Simulation summary

With GGA-PBE, we obtain for Ag8SnSe6 (Pmn21) (+3.6% shear strain between [010] and [001]) a mean distance to the nearest neighbour of 2.607 Å, a shortest distance from Ag to its first shell of neighbours of 2.556 Å and a longest distance from Ag to its first shell of neighbours of 3.675 Å.
With GGA-PBEsol, we obtain for rutile CoF2 (remark: doubtful) a mean distance to the nearest neighbour of 1.993 Å, a lattice constant c of 3.167 Å and a mean distance from the Co site to its 6 nearest neighbours of 2.029 Å. Measurements on it find a = 4.695, c = 3.179 Å (rutile).
Calculations on Pd3Mn3AsP2 (P-62m) (fixed Mn3Ni3AsP2 cell) with GGA-PBE yield a mean distance to the nearest neighbour of 2.289 Å and a mean distance from the Pd site to its 12 nearest neighbours of 2.587 Å.
Calculations on Cr4InAuSe8 (F-43m) (fixed AuInCr4S8 cell) with GGA-PBEsol yield a mean distance to the nearest neighbour of 2.391 Å and a mean distance from the Se site to its 4 nearest neighbours of 2.399 Å.
Calculations on zincblende AlAs (-3% biaxial (001) strain at constant perpendicular cell length) with GGA-PBE yield a mean distance to the nearest neighbour of 2.433 Å, a shortest distance from Al to its first shell of neighbours of 2.433 Å and a longest distance from Al to its first shell of neighbours of 2.433 Å.
Calculations on BaO6BrCl (Cc) (+2.4% biaxial strain in the (010) plane, other dimensions held) with GGA-PBEsol yield a mean distance to the nearest neighbour of 1.720 Å, a shortest distance from Ba to its first shell of neighbours of 2.772 Å and a longest distance from Ba to its first shell of neighbours of 3.035 Å.
Calculations on Mo4S5Se3 (P3m1) (+2% biaxial (0001) strain at constant perpendicular cell length) with rev-vdW-DF2 yield a mean distance to the nearest neighbour of 2.459 Å, a shortest distance from Mo to its first shell of neighbours of 2.427 Å and a longest distance from Mo to its first shell of neighbours of 2.544 Å.
Calculations on InAl3Sb4 (Pm) (on the lattice of InGa3Sb4) with GGA-PBE yield a mean distance to the nearest neighbour of 2.711 Å and a mean distance from the Al site to its 4 nearest neighbours of 2.709 Å.
With GGA-PBEsol, we obtain for a 2D slab of Pt2Hf2Se3S5 (isotropic in-plane strain of +3%) a mean distance to the nearest neighbour of 2.486 Å, a height between the outermost atoms of 3.043 Å, a shortest distance from Se to its first shell of neighbours of 2.478 Å and a longest distance from Se to its first shell of neighbours of 2.688 Å.
With GGA-PBE, we obtain for ZrZnTl2S4 (C2/m) (+3% biaxial (001) strain at constant perpendicular cell length) a mean distance to the nearest neighbour of 2.665 Å, a shortest distance from Tl to its first shell of neighbours of 2.965 Å and a longest distance from Tl to its first shell of neighbours of 3.825 Å.
Calculations on Au2LiAs2 (I4/mmm) (fixed LiAu2P2 cell) with GGA-PBE yield a mean distance to the nearest neighbour of 2.582 Å and a mean distance from the As site to its first shell of neighbours of 2.285 Å.
With GGA-PBEsol, we obtain for Si2N2O (Cmc21) (+2% biaxial (100) strain at constant perpendicular cell length) a mean distance to the nearest neighbour of 1.680 Å, a shortest distance from Si to its first shell of neighbours of 1.637 Å and a longest distance from Si to its first shell of neighbours of 1.752 Å.
Calculations on AlCu2Se2 (I4/mmm) (fixed Cu2TlSe2 cell) with GGA-PBEsol yield a mean distance to the nearest neighbour of 2.644 Å and a mean distance from the Al site to its 8 nearest neighbours of 3.294 Å.
With GGA-PBEsol, we obtain for HfTiIr2Si4 (Pm) (+2% biaxial strain in the (001) plane, other dimensions held) a mean distance to the nearest neighbour of 2.452 Å, a shortest distance from Si to its first shell of neighbours of 2.425 Å and a longest distance from Si to its first shell of neighbours of 2.831 Å.
Calculations on NbTaLi2O6 (C2) (-2.25% biaxial (001) strain at constant perpendicular cell length) with DFT-LDA yield a mean distance to the nearest neighbour of 1.949 Å, a shortest distance from Nb to its first shell of neighbours of 1.930 Å and a longest distance from Nb to its first shell of neighbours of 1.993 Å.
With GGA-PBE, we obtain for MnGeO4 (Cmmm) (+3% shear strain between [001] and [010]) a mean distance to the nearest neighbour of 1.885 Å, a shortest distance from O to its first shell of neighbours of 1.879 Å and a longest distance from O to its first shell of neighbours of 1.954 Å.
Calculations on CdZn5O6 (Cm) (on the lattice of MgZn5O6) with GGA-PBE yield a mean distance to the nearest neighbour of 1.981 Å and a mean distance from the Cd site to its 4 nearest neighbours of 2.159 Å.
With r²SCAN, we obtain for Mo2GaLiO8 (P-1) (-3.6% biaxial (010) strain at constant perpendicular cell length) a mean distance to the nearest neighbour of 1.788 Å, a shortest distance from Li to its first shell of neighbours of 1.905 Å and a longest distance from Li to its first shell of neighbours of 2.136 Å.
Calculations on Li2MnCl4 (Cmmm) (on the lattice of Li2CoCl4) with GGA-PBEsol yield a mean distance to the nearest neighbour of 2.484 Å and a mean distance from the Mn site to its 6 nearest neighbours of 2.478 Å.
With GGA-PBEsol, we obtain for Ni3CoGe2Si2 (Pm) (under +4.5% shear between [001] and [010]) a mean distance to the nearest neighbour of 2.279 Å, a shortest distance from Co to its first shell of neighbours of 2.243 Å and a longest distance from Co to its first shell of neighbours of 2.809 Å.
With GGA-PBEsol, we obtain for ZnCdMg2O4 (P3m1) (under +4.5% shear between [1-100] and [0001]) a mean distance to the nearest neighbour of 1.992 Å, a shortest distance from Mg to its first shell of neighbours of 1.963 Å and a longest distance from Mg to its first shell of neighbours of 2.001 Å.
With GGA-PBE, we obtain for Sr2SiCO6 (R32) (+3% biaxial (0001) strain at constant perpendicular cell length) a mean distance to the nearest neighbour of 1.668 Å, a shortest distance from Sr to its first shell of neighbours of 2.554 Å and a longest distance from Sr to its first shell of neighbours of 2.684 Å.
Calculations on a 2D slab of FeCl2 with r²SCAN yield a mean distance to the nearest neighbour of 2.458 Å, a height between the outermost atoms of 2.768 Å, a lattice constant a of 3.519 Å and a mean distance from the Cl site to its 3 nearest neighbours of 2.458 Å.
With GGA-PBE, we obtain for SnInAg (Cm) (+2% biaxial (010) strain at constant perpendicular cell length) a mean distance to the nearest neighbour of 3.124 Å and a longest distance from Ag to its first shell of neighbours of 3.191 Å.
Calculations on InPO4 (P3121) (under +1.5% shear between [1-100] and [11-20]) with r²SCAN yield a mean distance to the nearest neighbour of 1.619 Å, a shortest distance from In to its first shell of neighbours of 2.030 Å and a longest distance from In to its first shell of neighbours of 2.063 Å.
With GGA-PBE, we obtain for GaSb (P63mc) (fixed InSb cell) a mean distance to the nearest neighbour of 2.857 Å and a mean distance from the Ga site to its 4 nearest neighbours of 2.862 Å.
Calculations on TaScBa2O6 (P4/mmm) (+1.5% [100] uniaxial strain, lateral dimensions fixed) with GGA-PBEsol yield a mean distance to the nearest neighbour of 2.168 Å, a shortest distance from Sc to its first shell of neighbours of 2.042 Å and a longest distance from Sc to its first shell of neighbours of 2.191 Å.
Calculations on TaAlO4 (P-4m2) (fixed ScTaO4 cell) with DFT-LDA yield a mean distance to the nearest neighbour of 1.923 Å and a mean distance from the Al site to its 4 nearest neighbours of 1.930 Å.
Calculations on GaIn6P7 (R3m) (-2.4% biaxial strain in the (0001) plane, other dimensions held) with GGA-PBEsol yield a mean distance to the nearest neighbour of 2.462 Å, a shortest distance from In to its first shell of neighbours of 2.488 Å and a longest distance from In to its first shell of neighbours of 2.523 Å.
With GGA-PBE, we obtain for Ru2NbTi (P4/mmm) (under +1.2% shear between [110] and [001]) a mean distance to the nearest neighbour of 2.667 Å, a shortest distance from Ru to its first shell of neighbours of 2.644 Å and a longest distance from Ru to its first shell of neighbours of 3.350 Å.
With GGA-PBE, we obtain for LaCuOTe (P4/nmm) (+6.75% shear strain between [110] and [001]) a mean distance to the nearest neighbour of 2.518 Å, a shortest distance from Cu to its first shell of neighbours of 2.607 Å and a longest distance from Cu to its first shell of neighbours of 3.317 Å.
With GGA-PBEsol, we obtain for Ta2ScYO8 (P2) (+1.5% biaxial (001) strain at constant perpendicular cell length) a mean distance to the nearest neighbour of 1.976 Å, a shortest distance from Sc to its first shell of neighbours of 2.110 Å and a longest distance from Sc to its first shell of neighbours of 2.226 Å.